Calculated properties

We ran MACE-MPA-0 (machine-learned potential) on cubic double perovskite strontium aluminum niobate (+2% equibiaxial strain in (001)) and found that its volume is 12.5 Å³ per atom.
When Cs (R-3m) is calculated with TM, the calculated band gap is 0.00 eV. Experimentally, Cs (phase not stated) has a band gap of 0 eV (metallic, no gap).
We ran GGA-PBEsol on GaScInN3 (Imm2) and found that its lowest optical phonon at the zone centre (negative if imaginary) is -96.89 cm⁻¹, its mean electronic relative permittivity is 9.468 and its long-wavelength refractive index (mean over directions) is 3.077.
We ran r²SCAN on bct elemental silicon (I4/mmm) and found that its lowest optical phonon at the zone centre (negative if imaginary) is 156.9 cm⁻¹, its mean lattice thermal conductivity at 300 K is 96.42 W/(m K), its lattice thermal conductivity across the c axis at 300 K is 83.56 W/(m K), its lattice thermal conductivity along the c axis at 300 K is 122.1 W/(m K) and its mean lattice thermal conductivity at 300 K with a single isotope of each element is 101.1 W/(m K). In experiments on Si (Fd-3m), the thermal conductivity is 150 W/(m K) (bulk). In experiments on Si (cubic, Fd-3m), the thermal conductivity is 149 W/(m K) (single crystal). In experiments on Si (diamond, Fd-3m), the thermal conductivity is 148 W/(m K).
When HfWNbC3 (I4mm) is calculated with DFT-LDA, the volume is 11.0 Å³ per atom.
We ran SevenNet-0 (machine-learned potential) on Ni4Zn3Al (I4/mmm) (at 5 GPa) and found that its lowest optical phonon at the zone centre (negative if imaginary) is 120.2 cm⁻¹.
When CsRb3K2As2 (P3m1) (+2% strain along [0001], no Poisson relaxation) is calculated with LAK, the calculated smallest direct gap is 0.492 eV.
When Ba2RuInO6 (Fm-3m) is calculated with HSE (remark: not the ground state), the lowest optical phonon at the zone centre (negative if imaginary) is 72.20 cm⁻¹.
We ran r²SCAN on Mo2Si (I4/mcm) and found that its density is 8.440 g/cm³, its mean distance to the nearest neighbour is 2.521 Å, its lattice constant a is 5.933 Å, its lattice constant c is 4.918 Å and its mean distance from Mo to its 15 nearest neighbours is 2.912 Å.
We ran r²SCAN on pyrite-type ruthenium diselenide and found that its longitudinal speed of sound in a polycrystal is 5.963 km/s, its transverse speed of sound in a polycrystal is 3.574 km/s and its elastic Debye temperature is 451.4 K.
When half-Heusler TiPtGe (F-43m) (pressure: 5 GPa) is calculated with PBEsol+SOC, the calculated smallest direct gap is 1.626 eV.
We ran r2SCAN+rVV10 on HgSe (mercury(II) selenide) (R3m) (at the lattice parameters of CdSe) and found that its calculated band gap is 0.00 eV. In experiments on unstrained HgSe (F-43m), the band gap is 0.0 eV (zero-gap material).
When TiZr2Pt (Ama2) is calculated with r²SCAN, the resistivity at 300 K is 104.2 μΩ cm.
When MgTaNi2 (Fm-3m) is calculated with DFT-LDA, the elastic constant C44 is 89.93 GPa, the Poisson's ratio (Hill average) is 0.335, the longitudinal speed of sound in a polycrystal is 5.227 km/s, the transverse speed of sound in a polycrystal is 2.606 km/s and the elastic Debye temperature is 368.5 K.
When ordered Cd0.2Hg0.8Te (R3m) is calculated with r²SCAN, the formation energy is -0.27 eV per atom.
When ZrCo2P2 (P-3m1) (+2% [11-20] uniaxial strain) is calculated with GGA-PBEsol, the volume is 13.8 Å³ per atom.
We ran r²SCAN on BaAgSi (P63/mmc) and found that its resistivity times mean free path, ρλ (along c) is 52.44 10⁻¹⁶ Ω m².
When ordered Si0.5Ge0.5 (Pmma) (pressure: 3 GPa) is calculated with SevenNet-l3i5 (machine-learned potential), the volume is 21.2 Å³ per atom.
When CuAgAl2Se4 (I-4) is calculated with GGA-PBEsol, the hole mass (harmonic mean over directions) is 0.358 m_e, the shear modulus (Hill average) is 23.19 GPa, the Young's modulus (Hill average) is 62.42 GPa, the highest zone-centre vibration of the computed cell is 361.2 cm⁻¹, the energy of mixing from AgAlSe2 and CuAlSe2 in the I-42d structure is 7.818 meV/atom and the Poisson's ratio (Hill average) is 0.346.
We ran HSE on LaOsSi3 (I4mm) (at the lattice parameters of LaFeSi3) and found that its density of states within about 0.2 eV of the Fermi level is 0.281 states/eV per atom.
When BaSrAuAs (F-43m) is calculated with TM, the mean electron effective mass is 0.14 electron masses.
When RhAl3 (Cmcm) is calculated with HSE (remark: doubtful: it includes the strain energy of another functional's geometry), the formation energy is -0.79 eV per atom.
When Ti2V2CN3 (Imm2) is calculated with GGA-PBEsol, the formation energy is -1.35 eV per atom.
When BaCaPd2Al4 (Amm2) is calculated with GGA-PBEsol, the lowest optical phonon at the zone centre (negative if imaginary) is 85.23 cm⁻¹, the electron-phonon coupling constant λ is 0.321 and the electrons' mean free path at 300 K is 8.822 nm.
We ran HSE on Ba2Bi3 (C2/m) and found that its calculated band gap is 0.00 eV. Experiment gives Ba2Bi3 (phase not stated) a band gap of 0 eV (a metal, no gap).
When Y2HfIn3 (P4/mmm) (at the lattice parameters of Sc2HfIn3) is calculated with GGA-PBEsol, the resistivity from phonons at 300 K (in the basal plane) is 18.10 μΩ cm, the resistivity from phonons at 300 K (along c) is 62.93 μΩ cm, the electron-phonon coupling constant λ is 0.351 and the electrons' mean free path at 300 K is 6.789 nm.
We ran MACE-MPA-0 (machine-learned potential) on TaVPd2Al2 (P-4m2) and found that its lowest optical phonon at the zone centre (negative if imaginary) is 91.67 cm⁻¹.
When Hg2Zn2Se3Te (Cm) is calculated with r2SCAN+rVV10, the formation energy is -0.45 eV per atom.
When Nb4Rh4Sn3Sb (P-43m) is calculated with HSE03, the volume is 19.3 Å³ per atom.
We ran PBE0 on Cd2Zn5Te7 (R3m) and found that its calculated band gap is 2.40 eV.
When HfSnPt2Se8 (P2/m) (-2.4% [100] uniaxial strain) is calculated with MACE-MPA-0+D3(BJ) (machine-learned potential), the energy relative to the unstrained cell is 2.934 meV/atom and the uniaxial stress, positive in tension is -1.689 GPa.
We ran r²SCAN on Cd2Ge2AsP3 (C2) and found that its hole mass (harmonic mean over directions) is 0.157 m_e, its highest zone-centre vibration of the computed cell is 374.3 cm⁻¹ and its energy of mixing from CdGeP2 and CdGeAs2 in the I-42d structure is 2.987 meV/atom.